First-principles data

r²SCAN run on MgCa3O4 [Cmmm], -1.6% uniaxial strain along [001] finished: lowest optical phonon at the zone centre (negative if imaginary) = 154.7 cm⁻¹, mean electronic relative permittivity = 3.480, long-wavelength refractive index (mean over directions) = 1.866
GGA-PBEsol run on Ag4PdRh [Pmmm] finished: lowest optical phonon at the zone centre (negative if imaginary) = 58.79 cm⁻¹
rVV10 run on SiSbSe3 [R-3] finished: lowest optical phonon at the zone centre (negative if imaginary) = 35.81 cm⁻¹
GGA-PBEsol run on Ga2NSb [Pmc21], -2.4% uniaxial strain along [100] finished: lowest optical phonon at the zone centre (negative if imaginary) = 39.92 cm⁻¹